DFT results

α-quartz SiO2 (P3_221), chromium substituting for silicon, charge -1, spin 3/2, about C2 symmetry, nucleus: Cr with 4 O at 1.83 to 1.85 Å, part of the defect and with the most spin by r²SCAN on HSE06 geometries (remark: not checked against measurements) -> CQ(⁵³Cr) 32.7 MHz
m-HfO2, chromium substituting for hafnium, charge 0, spin 1, about C1 symmetry, nucleus: Cr with 6 O at 1.80 to 2.28 Å, part of the defect and with the most spin by r²SCAN on HSE06 geometries (remark: not checked against measurements) -> CQ(⁵³Cr) 20.1 MHz
diamond cubic Si (Fd-3m), B on Si's site next to interstitial Cr, charge +1, spin 2, about Cs symmetry, nucleus: Cr with 1 B at 2.23 Å and 9 Si at 2.47 to 2.82 Å, part of the defect and with the most spin by PBEsol on HSE06 geometries (remark: not checked against measurements) -> CQ(⁵³Cr) -8.69 MHz